Calculated properties

When Co₂Si deposition via Co₂(CO)₈(g) + SiH₂Cl₂(g) → Co₂Si(s) + 8 CO(g) + 2 HCl(g) is calculated with RPBE//rev-vdW-DF2 (remark: this method missed its lab check, putting depositions too far uphill), the E_elec(products) − E_elec(reactants) is 5.54 eV, the ΔrG at 200 °C, pi = 1 bar for every gas is -0.34 eV, the ΔrG at 300 °C, pi = 1 bar for every gas is -1.46 eV and the ΔrG at 400 °C, pi = 1 bar for every gas is -2.56 eV.

We ran optB88-vdW//rev-vdW-DF2 on the reaction 3 Cu(P(CH3)3)Cp(g) + 4 Al(CH3)3(g) → Cu3Al(s) + 3 AlCp(g) + 3 P(CH3)3(g) + 12 CH3(g) (remark: this method missed its lab check, putting depositions too far uphill) and found that its E_elec(products) − E_elec(reactants) is 21.62 eV, its ΔrG at 200 °C, pi = 1 bar for every gas is 13.58 eV, its ΔrG at 300 °C, pi = 1 bar for every gas is 12.17 eV and its ΔrG at 400 °C, pi = 1 bar for every gas is 10.78 eV.

We ran RPBE//rev-vdW-DF2 on the reaction of 5 MoI₄, 3 SiCl₄ and 6 H₂, all gaseous, to give solid Mo₅Si₃ plus 10 I2 and 12 HCl in the gas phase (remark: this method missed its lab check, putting depositions too far uphill) and found that its E_elec(products) − E_elec(reactants) is 11.55 eV, its ΔrG at 200 °C, pi = 1 bar for every gas is 6.73 eV, its ΔrG at 300 °C, pi = 1 bar for every gas is 5.75 eV and its ΔrG at 400 °C, pi = 1 bar for every gas is 4.80 eV.

When the reaction ScCp2Cl(g) + 5/2 Si2Cl6(g) → ScSi(s) + 4 SiCl4(g) + 5 C2H2(g) is calculated with RPBE//rev-vdW-DF2 (remark: this method missed its lab check, putting depositions too far uphill), the E_elec(products) − E_elec(reactants) is 10.95 eV, the ΔrG at 200 °C, pi = 1 bar for every gas is 6.42 eV, the ΔrG at 300 °C, pi = 1 bar for every gas is 5.59 eV and the ΔrG at 400 °C, pi = 1 bar for every gas is 4.77 eV.

We ran r²SCAN+rVV10//rev-vdW-DF2 on the reaction Co(tmeda)Cl2(g) + 5/3 Al(N(CH3)2)3(g) → CoAl(s) + 2/3 AlCl3(g) + 5 CH3NCH2(g) + 3/2 C2H4(g) + 2 HCN(g) + 9/2 H2(g) + CH4(g) (tmeda: tetramethylethylenediamine) (remark: this method missed its lab check, putting depositions too far uphill) and found that its E_elec(products) − E_elec(reactants) is 10.85 eV, its ΔrG at 200 °C, pi = 1 bar for every gas is 0.50 eV, its ΔrG at 300 °C, pi = 1 bar for every gas is -1.29 eV and its ΔrG at 400 °C, pi = 1 bar for every gas is -3.09 eV.

When the reaction Cu(hfac)(cod)(g) + 4 O2(g) + 5/3 NH3(g) → Cu(s) + cod(g) + 5 CO2(g) + 5/6 N2(g) + 6 HF(g) (cod: 1,5-cyclooctadiene, hfac: hexafluoroacetylacetonate) is calculated with rev-vdW-DF2 (remark: this method missed its lab check, putting depositions too far uphill), the E_elec(products) − E_elec(reactants) is -17.85 eV, the ΔrG at 200 °C, pi = 1 bar for every gas is -22.33 eV, the ΔrG at 300 °C, pi = 1 bar for every gas is -23.21 eV and the ΔrG at 400 °C, pi = 1 bar for every gas is -24.10 eV.

When the reaction Ni(iPr-amd)2(g) + Al(C2H5)3(g) → NiAl(s) + 2 CH3CH(CH3)NC(CH3)NC(CH3)CH3(g) + 3 C2H4(g) + 5/2 H2(g) (iPr-amd: N,N'-diisopropylacetamidinate) is calculated with RPBE//rev-vdW-DF2 (remark: this method missed its lab check, putting depositions too far uphill), the E_elec(products) − E_elec(reactants) is 1.13 eV, the ΔrG at 200 °C, pi = 1 bar for every gas is -3.42 eV, the ΔrG at 300 °C, pi = 1 bar for every gas is -4.22 eV and the ΔrG at 400 °C, pi = 1 bar for every gas is -5.01 eV.

When the reaction ZrCpCl3(g) + 7 SiH3Cl(g) → ZrSi2(s) + CpH(g) + 5 SiCl2(g) + 10 H2(g) is calculated with rev-vdW-DF2 (remark: this method missed its lab check, putting depositions too far uphill), the E_elec(products) − E_elec(reactants) is 7.46 eV, the ΔrG at 200 °C, pi = 1 bar for every gas is 2.27 eV, the ΔrG at 300 °C, pi = 1 bar for every gas is 1.31 eV and the ΔrG at 400 °C, pi = 1 bar for every gas is 0.33 eV.

When the reaction Rh(EtCp)(chd)(g) + 14 H2O(g) → Rh(s) + C6H6(g) + 7 CO2(g) + 39/2 H2(g) (chd: 1,3-cyclohexadiene) is calculated with optB88-vdW//rev-vdW-DF2 (remark: this method missed its lab check, putting depositions too far uphill), the E_elec(products) − E_elec(reactants) is 5.66 eV, the ΔrG at 200 °C, pi = 1 bar for every gas is -4.39 eV, the ΔrG at 300 °C, pi = 1 bar for every gas is -5.76 eV and the ΔrG at 400 °C, pi = 1 bar for every gas is -7.18 eV.

When the reaction Cu(hfac)2(g) + 2 Al(C2H5)3(g) → CuAl2(s) + 3/2 CF3CHCHC(CF3)O(g) + 6 C2H4(g) + 5/2 CO(g) + H2(g) + 3 HF(g) (hfac: hexafluoroacetylacetonate) is calculated with RPBE//rev-vdW-DF2 (remark: this method missed its lab check, putting depositions too far uphill), the E_elec(products) − E_elec(reactants) is 3.71 eV, the ΔrG at 200 °C, pi = 1 bar for every gas is -4.89 eV, the ΔrG at 300 °C, pi = 1 bar for every gas is -6.50 eV and the ΔrG at 400 °C, pi = 1 bar for every gas is -8.10 eV.

When the reaction Co(EtCp)2(g) + 28 N2O(g) → Co(s) + 14 CO2(g) + 9 H2(g) + 28 N2(g) is calculated with r²SCAN+rVV10//rev-vdW-DF2 (remark: this method missed its lab check, putting depositions too far uphill), the E_elec(products) − E_elec(reactants) is -64.89 eV, the ΔrG at 200 °C, pi = 1 bar for every gas is -82.31 eV, the ΔrG at 300 °C, pi = 1 bar for every gas is -85.35 eV and the ΔrG at 400 °C, pi = 1 bar for every gas is -88.46 eV.

We ran r²SCAN+rVV10//rev-vdW-DF2 on the reaction 5 Ti(CH3)2Cp2(g) + 13 Si2H6(g) → Ti5Si3(s) + 10 cyclo[CH(SiH3)CHCHCHCH](g) + 5 C2H4(g) + 3 H2(g) + 13 SiH4(g) (remark: this method missed its lab check, putting depositions too far uphill) and found that its E_elec(products) − E_elec(reactants) is 8.22 eV, its ΔrG at 200 °C, pi = 1 bar for every gas is -1.08 eV, its ΔrG at 300 °C, pi = 1 bar for every gas is -2.75 eV and its ΔrG at 400 °C, pi = 1 bar for every gas is -4.38 eV.

When the reaction Ti(CH3)2Cp2(g) + 4 SiH2I2(g) → TiSi(s) + SiI4(g) + 6 C2H4(g) + 2 SiI2(g) is calculated with optB88-vdW//rev-vdW-DF2 (remark: this method missed its lab check, putting depositions too far uphill), the E_elec(products) − E_elec(reactants) is 3.50 eV, the ΔrG at 200 °C, pi = 1 bar for every gas is 0.71 eV, the ΔrG at 300 °C, pi = 1 bar for every gas is 0.08 eV and the ΔrG at 400 °C, pi = 1 bar for every gas is -0.54 eV.

We ran RPBE//rev-vdW-DF2 on the reaction Cu(hfac)2(g) + 4 Al(CH3)2Cl(g) → CuAl(s) + 2 Al(hfac)Cl2(g) + Al(CH3)3(g) + 5 CH3(g) (hfac: hexafluoroacetylacetonate) (remark: this method missed its lab check, putting depositions too far uphill) and found that its E_elec(products) − E_elec(reactants) is 4.30 eV, its ΔrG at 200 °C, pi = 1 bar for every gas is 2.26 eV, its ΔrG at 300 °C, pi = 1 bar for every gas is 1.92 eV and its ΔrG at 400 °C, pi = 1 bar for every gas is 1.59 eV.

We ran optB88-vdW//rev-vdW-DF2 on the reaction NiCp(NO)(g) + 22/5 O2(g) → Ni(s) + 4 CO2(g) + CO(g) + 17/10 H2(g) + 1/2 N2(g) + 4/5 H2O(g) (remark: this method missed its lab check, putting depositions too far uphill) and found that its E_elec(products) − E_elec(reactants) is -19.22 eV, its ΔrG at 200 °C, pi = 1 bar for every gas is -21.02 eV, its ΔrG at 300 °C, pi = 1 bar for every gas is -21.34 eV and its ΔrG at 400 °C, pi = 1 bar for every gas is -21.67 eV.

We ran RPBE//rev-vdW-DF2 on the reaction TiI₄(g) + Si₂Cl₆(g) + 5 H₂(g) → TiSi₂(s) + 6 HCl(g) + 4 HI(g) (remark: this method missed its lab check, putting depositions too far uphill) and found that its E_elec(products) − E_elec(reactants) is 6.82 eV, its ΔrG at 200 °C, pi = 1 bar for every gas is 4.55 eV, its ΔrG at 300 °C, pi = 1 bar for every gas is 4.11 eV and its ΔrG at 400 °C, pi = 1 bar for every gas is 3.67 eV.

We ran r²SCAN+rVV10//rev-vdW-DF2 on the reaction WH2Cp2(g) + 10 O2(g) → W(s) + 10 CO2(g) + 6 H2(g) (remark: this method missed its lab check, putting depositions too far uphill) and found that its E_elec(products) − E_elec(reactants) is -40.05 eV, its ΔrG at 200 °C, pi = 1 bar for every gas is -43.30 eV, its ΔrG at 300 °C, pi = 1 bar for every gas is -43.85 eV and its ΔrG at 400 °C, pi = 1 bar for every gas is -44.43 eV.

When the reaction Al(CH3)3(g) + RuO4(g) → RuAl(s) + 3 CO(g) + 9/2 H2(g) + 1/2 O2(g) is calculated with r²SCAN+rVV10//rev-vdW-DF2 (remark: this method missed its lab check, putting depositions too far uphill), the E_elec(products) − E_elec(reactants) is 0.93 eV, the ΔrG at 200 °C, pi = 1 bar for every gas is -3.45 eV, the ΔrG at 300 °C, pi = 1 bar for every gas is -4.18 eV and the ΔrG at 400 °C, pi = 1 bar for every gas is -4.92 eV.

When the reaction ZrCl4(g) + 13/6 [AlCl3]2(g) + 13/2 H2(g) → ZrAl3(s) + 4/3 AlCl3(g) + 13 HCl(g) is calculated with rev-vdW-DF2 (remark: this method missed its lab check, putting depositions too far uphill), the E_elec(products) − E_elec(reactants) is 15.26 eV, the ΔrG at 200 °C, pi = 1 bar for every gas is 11.93 eV, the ΔrG at 300 °C, pi = 1 bar for every gas is 11.25 eV and the ΔrG at 400 °C, pi = 1 bar for every gas is 10.58 eV.

We ran r²SCAN+rVV10//rev-vdW-DF2 on the reaction 7 AlH3(N(CH3)3)(g) + 3 [CuCl]3(g) → Cu9Al4(s) + 3 AlCl3(g) + 7 N(CH3)3(g) + 21/2 H2(g) (remark: this method missed its lab check, putting depositions too far uphill) and found that its E_elec(products) − E_elec(reactants) is -15.20 eV, its ΔrG at 200 °C, pi = 1 bar for every gas is -21.14 eV, its ΔrG at 300 °C, pi = 1 bar for every gas is -22.29 eV and its ΔrG at 400 °C, pi = 1 bar for every gas is -23.46 eV.

We ran optB88-vdW//rev-vdW-DF2 on the reaction 8/3 MoSi2(s) + Mo(C6H6)2(g) → 11/3 MoC(s) + 16/3 SiC(s) + 3 CH4(g) (remark: this method missed its lab check, putting depositions too far uphill) and found that its E_elec(products) − E_elec(reactants) is -6.71 eV, its ΔrG at 200 °C, pi = 1 bar for every gas is -8.01 eV, its ΔrG at 300 °C, pi = 1 bar for every gas is -8.20 eV and its ΔrG at 400 °C, pi = 1 bar for every gas is -8.39 eV.

We ran optB88-vdW//rev-vdW-DF2 on the reaction 2 Ni(acac)2(g) + 7 Al(CH3)3(g) → Ni2Al3(s) + 4 Al(acac)(CH3)2(g) + 13/4 C2H4(g) + 13/2 CH4(g) (acac: acetylacetonate) (remark: this method missed its lab check, putting depositions too far uphill) and found that its E_elec(products) − E_elec(reactants) is -12.80 eV, its ΔrG at 200 °C, pi = 1 bar for every gas is -14.11 eV, its ΔrG at 300 °C, pi = 1 bar for every gas is -14.41 eV and its ΔrG at 400 °C, pi = 1 bar for every gas is -14.69 eV.

We ran r²SCAN+rVV10//rev-vdW-DF2 on the reaction 5 Al(CH3CH(CH2)CH3)3(g) + Ni(tmeda)Cl2(g) → NiAl3(s) + 2 AlCl(g) + 11 CH3C(CH2)CH3(g) + 6 CH3CCH(g) + C2H2(g) + 2 HCN(g) + 35/2 H2(g) (tmeda: tetramethylethylenediamine) (remark: this method missed its lab check, putting depositions too far uphill) and found that its E_elec(products) − E_elec(reactants) is 35.65 eV, its ΔrG at 200 °C, pi = 1 bar for every gas is 7.14 eV, its ΔrG at 300 °C, pi = 1 bar for every gas is 2.24 eV and its ΔrG at 400 °C, pi = 1 bar for every gas is -2.69 eV.

When the reaction Co(iPr-dad)2(g) + Si2Cl6(g) + H2(g) → CoSi2(s) + 6 C2H4(g) + 4 HCN(g) + 6 HCl(g) (iPr-dad: 1,4-diisopropyl-1,4-diazabutadiene) is calculated with rev-vdW-DF2 (remark: this method missed its lab check, putting depositions too far uphill), the E_elec(products) − E_elec(reactants) is 13.90 eV, the ΔrG at 200 °C, pi = 1 bar for every gas is 2.86 eV, the ΔrG at 300 °C, pi = 1 bar for every gas is 0.83 eV and the ΔrG at 400 °C, pi = 1 bar for every gas is -1.19 eV.

We ran rev-vdW-DF2 on 6 Al(CH₃)₃ + ZrI₄ → ZrAl₂ + 4 Al(CH₃)₂I + 10 CH₃ (ZrAl₂ solid, all other species gaseous) (remark: this method missed its lab check, putting depositions too far uphill) and found that its E_elec(products) − E_elec(reactants) is 17.08 eV, its ΔrG at 200 °C, pi = 1 bar for every gas is 11.77 eV, its ΔrG at 300 °C, pi = 1 bar for every gas is 10.84 eV and its ΔrG at 400 °C, pi = 1 bar for every gas is 9.91 eV.

When the reaction 3 MoF6(g) + 7 SiH3CH3(g) → Mo3Si(s) + 6 SiF3CH3(g) + 21/2 H2(g) + CH3(g) is calculated with optB88-vdW//rev-vdW-DF2 (remark: this method missed its lab check, putting depositions too far uphill), the E_elec(products) − E_elec(reactants) is -18.99 eV, the ΔrG at 200 °C, pi = 1 bar for every gas is -23.25 eV, the ΔrG at 300 °C, pi = 1 bar for every gas is -24.06 eV and the ΔrG at 400 °C, pi = 1 bar for every gas is -24.89 eV.

We ran rev-vdW-DF2 on the reaction Ru(hfac)2(CO)2(g) + 6 (CH3)2NNH2(g) → Ru(s) + 6 CH3NCH2(g) + 6 HCN(g) + 6 CO(g) + H2(g) + 12 HF(g) (hfac: hexafluoroacetylacetonate) (remark: this method missed its lab check, putting depositions too far uphill) and found that its E_elec(products) − E_elec(reactants) is 10.98 eV, its ΔrG at 200 °C, pi = 1 bar for every gas is -9.42 eV, its ΔrG at 300 °C, pi = 1 bar for every gas is -13.19 eV and its ΔrG at 400 °C, pi = 1 bar for every gas is -16.97 eV.

We ran optB88-vdW//rev-vdW-DF2 on the reaction 2 MoCl4(g) + 8/3 NH3(g) → Mo2N(s) + 5/6 N2(g) + 8 HCl(g) (remark: this method missed its lab check, putting depositions too far uphill) and found that its E_elec(products) − E_elec(reactants) is 2.53 eV, its ΔrG at 200 °C, pi = 1 bar for every gas is -0.52 eV, its ΔrG at 300 °C, pi = 1 bar for every gas is -0.99 eV and its ΔrG at 400 °C, pi = 1 bar for every gas is -1.47 eV.

We ran r²SCAN+rVV10//rev-vdW-DF2 on the reaction Ir(CH2CHCH2)(CO)3(g) + 3/4 N2H4(g) → Ir(s) + 3/2 C2H4(g) + 3 CO(g) + H2(g) + 3/4 N2(g) (remark: this method missed its lab check, putting depositions too far uphill) and found that its E_elec(products) − E_elec(reactants) is 2.20 eV, its ΔrG at 200 °C, pi = 1 bar for every gas is -1.28 eV, its ΔrG at 300 °C, pi = 1 bar for every gas is -1.90 eV and its ΔrG at 400 °C, pi = 1 bar for every gas is -2.51 eV.